When an N atom (in C12H29N3Ta; bonded to C and Ta, and to Si of the surface) of reacted Ta(NtBu)(NEt2)3 (split into C12H29N3Ta (on Si) and C4H10N (on Si)) on bare Si(100), with buckled dimers (p(2×2)) (coverage 0.42 per nm²) is calculated with r2SCAN ΔSCF on r2SCAN+rVV10 geometries (remark: its lab check passed, but had no case like this; other products may be lower), the N 1s BE (vs. E_vac of the adsorbate-free surface, one-point calibration to experiment) is 403.02 eV.
When a surface N atom (bonded to 2 Si, and to Al of the adsorbate; level with the adsorbate-free surface's top heavy atom; one of 2 alike) beside reacted AlMe3 (split into CH3Al (on N) and 2 × CH3 (on Si)) on β-Si3N4 (10-10) surface without adsorbates (coverage 0.76 per nm²) is calculated with PBEsol ΔSCF on r2SCAN+rVV10 geometries (remark: its lab check passed, but had no case like this; other products may be lower), the N 1s BE (vs. E_vac of the adsorbate-free surface, one-point calibration to experiment) is 402.72 eV and the XPS chemical shift of N 1s from the substrate component is -0.94 eV.
When an N atom (bonded to 2 C, and to Ge of the surface) of intact adsorbed pyridine on Cl-terminated Si0.5Ge0.5(100)-(2×1) (one Cl per dimer atom) (coverage 0.82 per nm²) is calculated with PBEsol ΔSCF on r2SCAN+rVV10 geometries (remark: one random arrangement of the alloy; a bond of the surface opens; less sure, as electrons probably drifted into a level that the hole pulls down), the N 1s BE (vs. E_vac of the adsorbate-free surface, one-point calibration to experiment) is 406.20 eV.
When a surface N atom (bonded to 2 Ta, and to P of the adsorbate; 0.9 Å above the adsorbate-free surface's top heavy atom) beside reacted PCl3 (split into P (on N and Ta) and 3 × Cl (on Ta)) on clean cubic TaN(100) in a distorted geometry (coverage 0.65 per nm²) is calculated with r2SCAN ΔSCF on r2SCAN+rVV10 geometries (remark: its lab check passed, but had no case like this; the thin slab distorts; the surface is metastable, as it has a lower form; the slab is probably too thin, so it may be 0.4 eV off; other products may be lower), the binding energy of the N 1s photoemission line (zero at the Fermi level, calibrated using one measured line) is 396.87 eV, the XPS chemical shift of N 1s from the substrate component is -1.55 eV, the N 1s core-level shift excluding final-state screening, relative to the same line of the substrate is -1.72 eV and the final-state contribution to the N 1s core-level shift relative to the substrate peak is 0.17 eV.